## NaInTe2 [I4/mcm, #140], (1 0 1)-oriented surface, 10.8 Å film
MACE-MPA-0 (machine-learned potential) results
surface formation energy: 0.31 J m-2

## MnFeCo2 [Imm2, #44], (0 1 0)-oriented surface, 4.0 Å film
DFT-PBEsol results
surface formation energy: 2.54 J m-2

## L12 La3In, (1 1 1)-oriented surface, 8.8 Å film
DFT-PBE results
surface formation energy: 0.74 J m-2

## niobium diarsenide [C2/m, #12], (1 1 0)-oriented surface, 6.2 Å film
PET-OMAD-S+D3(BJ) (machine-learned potential) results
surface formation energy: 2.06 J m-2

## FeTeS [Pmn2_1, #31], (1 0 0)-oriented surface, 3.6 Å film
PET-OMat-S (machine-learned potential) results
surface formation energy: 0.58 J m-2

## ThCr2Si2-type BaRh2As2 [I4/mmm], (101) surface, 11.5 Å film
DFT (LDA) results
surface formation energy: 1.14 J m-2

## hcp elemental silver, (10-10)-oriented surface, 9.9 Å film
DFT-PBE results
remark: doubtful: it includes the strain energy of another functional's geometry
surface formation energy: 0.74 J m-2
measured: Ag (Fm-3m): mean surface energy = 1.14 J/m²

## NiAs-type iron monotelluride, (10-10)-oriented surface, 14.3 Å film
DFT-PBE results
surface formation energy: 0.58 J m-2

## MoP2 [C2/m], (100) surface, 7.4 Å film
DFT-PBE results
remark: doubtful: it includes the strain energy of another functional's geometry
surface formation energy: 1.54 J m-2

## NbW [Cmmm, #65], (1 0 0)-oriented surface, 8.0 Å film
PET-MAD-S 1.6 (machine-learned potential) results
surface formation energy: 3.31 J m-2

## rutile SnO2 [P42/mnm], (100) surface, 9.7 Å film
revPBE+D3(BJ) results
remark: doubtful: it includes the strain energy of another functional's geometry
surface formation energy: 1.49 J m-2

## tetragonal LaC2 [I4/mmm], (110) surface, 16.8 Å film
DFT (r2SCAN) results
surface formation energy: 0.67 J m-2